crystal & symmetry & system & functional & remark & result & experiment \\
\hline
(11$\bar{2}$0)-oriented AlB2-type HfB$_2$ surface & P6/mmm & 6.3 Å slab & r²SCAN & - & surface energy σ 3.71 J m-2 & - \\
(100)-oriented NaAgO$_2$ surface & C2/m & 5.6 Å slab & PBEsol & - & conduction band minimum below the vacuum level 4.83 eV & - \\
Pd6GeSi2 & P3 & neutral Si vacancy (site 2 of 2), 27-atom cell & PBE & - & density of electronic states g(E) within roughly 0.4 eV on either side of the Fermi level 0.363 states/eV per atom & - \\
TiSSe & - & neutral V$_\text{Se}$ in a sheet, simulation box of 36 atoms & PBE & doubtful & density of electronic states g(E) within roughly 0.4 eV on either side of the Fermi level 0.307 states/eV per atom; DOS spin polarization near E$_F$ 15.42 % & - \\
BiSb$_3$S$_3$Te$_3$ & Cm & sheet, number of layers: 2 & LDA & doubtful: the gap is so narrow that the bands may be inverted & m$_e$* 0.12 m₀ & - \\
(010)-oriented Bi$_4$PO$_4$Cl surface & C2/m & 3.9 Å slab & WC & - & ionization potential (IP) 4.57 eV & - \\
(100)-oriented PtPdGeSi surface & Pmn2$_1$ & 5.4 Å slab & PBEsol & - & density of electronic states g(E) within roughly 0.2 eV on either side of the Fermi level 0.484 states/eV per atom & - \\
infinite-layer CaCuO$_2$ & - & - & PBEsol & - & cell length a 3.821 angstrom; length of lattice vector c 3.142 angstrom & a = 3.85, c = 3.16 Å (tetragonal) \\